DFT results

Task: estimate the r2SCAN result for V4GaC3 (P63/mmc, #194).
Answer: E_surf for the lowest-energy termination of the most easily formed face in the C-rich limit 2.02 J/m² and C-rich-limit work function ϕ of the energetically favoured termination of the easiest-to-form face 4.23 eV

Q: What does r2SCAN give for TiV3C (Pnma, #62)?
A: The E_surf for the lowest-energy termination of the most easily formed face in the C-rich limit is 2.39 J/m² and the C-rich-limit work function ϕ of the energetically favoured termination of the easiest-to-form face is 3.71 eV.

Q: What does r2SCAN give for Y2CoC (Immm, #71)?
A: The E_surf for the lowest-energy termination of the most easily formed face in the C-rich limit is 0.83 J/m² and the C-rich-limit work function ϕ of the energetically favoured termination of the easiest-to-form face is 3.39 eV.

Q: What does r2SCAN give for HfNb2C2 (R-3m, #166) (rich: C)?
A: The E_surf for the lowest-energy termination of the most easily formed face in the C-rich limit is 2.20 J/m² and the C-rich-limit work function ϕ of the energetically favoured termination of the easiest-to-form face is 4.08 eV.

Task: estimate the r2SCAN result for HfV3C (Pnma).
Answer: E_surf for the lowest-energy termination of the most easily formed face in the C-rich limit 2.37 J/m² and C-rich-limit work function ϕ of the energetically favoured termination of the easiest-to-form face 3.66 eV

Task: estimate the r2SCAN result for TiNb2C2 (R-3m, #166) (rich: C).
Answer: E_surf for the lowest-energy termination of the most easily formed face in the C-rich limit 2.25 J/m² and C-rich-limit work function ϕ of the energetically favoured termination of the easiest-to-form face 4.27 eV

Task: estimate the r2SCAN result for Nb3AlC2 (P63/mmc, #194).
Answer: E_surf for the lowest-energy termination of the most easily formed face in the C-rich limit 2.15 J/m² and C-rich-limit work function ϕ of the energetically favoured termination of the easiest-to-form face 3.95 eV

Q: What does r2SCAN give for Ti5WC6 (C2/m, #12)?
A: The E_surf for the lowest-energy termination of the most easily formed face in the C-rich limit is 1.61 J/m² and the C-rich-limit work function ϕ of the energetically favoured termination of the easiest-to-form face is 3.96 eV.

Task: estimate the r2SCAN result for TaV3C (C2/m, #12) (rich: C).
Answer: E_surf for the lowest-energy termination of the most easily formed face in the C-rich limit 2.50 J/m² and C-rich-limit work function ϕ of the energetically favoured termination of the easiest-to-form face 4.21 eV

Task: estimate the r2SCAN result for Ti2Ta2C3 (C2/m) (rich: C).
Answer: E_surf for the lowest-energy termination of the most easily formed face in the C-rich limit 2.08 J/m² and C-rich-limit work function ϕ of the energetically favoured termination of the easiest-to-form face 3.98 eV

Q: What does r2SCAN give for Zr3SiC2 (P63/mmc)?
A: The E_surf for the lowest-energy termination of the most easily formed face in the C-rich limit is 1.84 J/m² and the C-rich-limit work function ϕ of the energetically favoured termination of the easiest-to-form face is 3.20 eV.

Task: estimate the r2SCAN result for Ti4SiC2 (P63/mmc) (rich: C).
Answer: E_surf for the lowest-energy termination of the most easily formed face in the C-rich limit 2.01 J/m² and C-rich-limit work function ϕ of the energetically favoured termination of the easiest-to-form face 4.69 eV

Q: What does r2SCAN give for Nb3AlC (Cmcm, #63)?
A: The E_surf for the lowest-energy termination of the most easily formed face in the C-rich limit is 2.27 J/m² and the C-rich-limit work function ϕ of the energetically favoured termination of the easiest-to-form face is 4.41 eV.

Q: What does r2SCAN give for rock-salt TaC (Fm-3m)?
A: The E_surf for the lowest-energy termination of the most easily formed face in the C-rich limit is 1.61 J/m² and the C-rich-limit work function ϕ of the energetically favoured termination of the easiest-to-form face is 3.58 eV.

Task: estimate the r2SCAN result for Ti4CdC3 (P63/mmc) (rich: C).
Answer: E_surf for the lowest-energy termination of the most easily formed face in the C-rich limit 0.86 J/m² and C-rich-limit work function ϕ of the energetically favoured termination of the easiest-to-form face 4.44 eV

Q: What does r2SCAN give for Zr2Mo2C3 (C2/m, #12)?
A: The E_surf for the lowest-energy termination of the most easily formed face in the C-rich limit is 1.89 J/m² and the C-rich-limit work function ϕ of the energetically favoured termination of the easiest-to-form face is 3.74 eV.